First-principles data

When VBi2Na3Se6 (C2/m) is calculated with r2SCAN+rVV10, the V/N is 25 Å³/atom. When Pt2Co2Zr7 (Imm2) is calculated with r2SCAN, the elastic stiffness constant C11 is 174 GPa, the elastic stiffness constant C12 is 101 GPa, the elastic stiffness constant C13 is 102 GPa, the elastic stiffness constant C22 is 172 GPa, the elastic stiffness constant C23 is 127 GPa and the elastic stiffness constant C33 is 160 GPa. When Mg3PdIn3 (P63/mmc) is calculated with r2SCAN, the reflection dip wavelength λ_dip is 630 nm and the reflectivity at the dip is 74 %. We ran r2SCAN on CsSbTeO6 (P312) and found that its abs(CQ) for O is 6.82 MHz and its frequency of the uppermost O NQR line is 1.85 MHz.